DFT results

According to LDA, a neutral F interstitial in In3AlAs2Sb2 (Amm2) (32-atom cell) has a calculated gap between filled and empty levels of 0.000 eV.

According to HSE, Bi substituting for Sn in SrSnGe (P3m1) (1 in 9) has a calculated gap between filled and empty levels of 0.000 eV.

According to DSH, Mg substituting for Si in HfSiO4 (I41/amd) (1 in 6) (remark: doubtful: the run may have ended in a false, metastable or unconverged electronic or spin state) has a calculated gap between filled and empty levels of 0.000 eV.

According to EV93, Ba3NiO4 (R-3c) has a calculated gap between filled and empty levels of 0.840 eV.